With r²SCAN+rVV10, we obtain for the reaction Si-O + NH3 → Si-NH2 + H-O of one molecule with one Si-O bond in densified amorphous SiO2 (at one 1.65 Å bond picked for a low transition state, with the attacked Si bonded to 4 O, and the leaving O to 2 Si at an angle of 123° to the bond, with the molecule beside it, before it reacts) (remark: the glass is a bond-switching model) a Bader charge on the attacked Si atom of 3.26 e, a Bader charge on the leaving O atom of -1.62 e, a Bader charge of the nitrogen from the molecule of -1.44 e and a transferred-H Bader charge of 0.52 e.

Calculations on the reaction Si-O + CH3OH → Si-OCH3 + H-O of one molecule with one Si-O bond in amorphous Zn2SiO4 (at one 1.62 Å bond picked as typical, with the attacked Si bonded to 4 O, and the leaving O to 1 Si and 2 Zn at angles of 120° and 141° to the bond, before the molecule comes) with r²SCAN+rVV10 (remark: a learned potential made the glass) yield a Bader charge on the attacked Si atom of 3.23 e and a Bader charge on the leaving O atom of -1.49 e.

With r²SCAN+rVV10, we obtain for the reaction Si-O + HBr → Si-Br + H-O of one molecule with one Si-O bond in fluorine-doped silicate glass (SiOF) with 7 at% F (Si36F8O68 supercell) (at one 1.62 Å bond picked for a low transition state, with the attacked Si bonded to 1 F and 3 O, and the leaving O to 2 Si at an angle of 133° to the bond, in the product) (remark: the glass is a bond-switching model) a Bader charge on the attacked Si atom of 3.16 e, a Bader charge on the leaving O atom of -1.46 e, a Bader charge of the bromine from the molecule of -0.68 e and a transferred-H Bader charge of 0.67 e.

With r²SCAN+rVV10, we obtain for the reaction Si-H + CH3OH → Si-OCH3 + H2 of one molecule with one Si-H bond in hydrogenated amorphous silicon, with 10% H (modelled as H12Si108) (at one 1.5 Å bond picked as typical, with the attacked Si bonded to H at 1.50, Si at 2.38, Si at 2.39 and Si at 2.41 Å, and the leaving H to 1 Si, in the product) (remark: a learned potential made the glass) a Bader charge on the attacked Si atom of 0.76 e and a Bader charge of the oxygen from the molecule of -1.39 e.

Calculations on the reaction Si-CH3 + CH3OH → Si-OCH3 + CH4 of one molecule with one Si-CH3 bond in porous low-k organosilicate glass (SiCOH) with two methyl groups per three Si atoms (simulated as Si27C18O45H54) (at the transition state for a single 1.84 Å bond selected for its low TS energy, attacked Si coordinated by 3 O and 1 C, leaving C by 3 H and 1 Si at 110°, 111° and 111° to that bond) with r²SCAN+rVV10 (remark: the glass is a bond-switching model) yield a Bader charge on the attacked Si atom of 3.20 e, a Bader charge on the leaving C atom of -0.64 e, a Bader charge of the oxygen from the molecule of -1.31 e and a transferred-H Bader charge of 0.56 e.

Calculations on the reaction Si-CH3 + CH3OH → Si-OCH3 + CH4 of one molecule with one Si-CH3 bond in organosilicate glass (SiCOH) with one methyl group to each Si (modelled as Si22C22O33H66) (at one 1.85 Å bond picked for a low product, with the attacked Si bonded to 3 O and 1 C, and the leaving C to 3 H and 1 Si at angles of 111°, 111° and 112° to the bond, with the molecule beside it, before it reacts) with r²SCAN+rVV10 (remark: the glass is a bond-switching model) yield a Bader charge on the attacked Si atom of 3.16 e, a Bader charge on the leaving C atom of -0.84 e, a Bader charge of the oxygen from the molecule of -1.18 e and a transferred-H Bader charge of 0.61 e.

Calculations on the reaction Si-O + NH3 → Si-NH2 + H-O of one molecule with one Si-O bond in TiSi2O6 in non-crystalline form (one low-TS site: 1.66 Å Si–O bond, target Si with 4 O nearest neighbours, departing O with 1 Si and 1 Ti nearest neighbours at an angle of 142° to the bond, at the saddle point) with r²SCAN+rVV10 (remark: a learned potential made the glass; other bonds change too; the highest of 2 saddles) yield a Bader charge on the attacked Si atom of 3.22 e, a Bader charge on the leaving O atom of -1.15 e, a Bader charge of the nitrogen from the molecule of -1.50 e and a transferred-H Bader charge of 0.54 e.

With r²SCAN+rVV10, we obtain for the reaction Si-O + HBr → Si-Br + H-O of one molecule with one Si-O bond in Si40O70 model of amorphous SiOₓ with x = 1.75 (at one 1.65 Å bond picked for a low transition state, with the attacked Si bonded to 3 O and 1 Si, and the leaving O to 2 Si at an angle of 135° to the bond, in the product) (remark: the glass is a bond-switching model) a Bader charge on the attacked Si atom of 2.28 e, a Bader charge on the leaving O atom of -1.50 e, a Bader charge of the bromine from the molecule of -0.66 e and a transferred-H Bader charge of 0.68 e.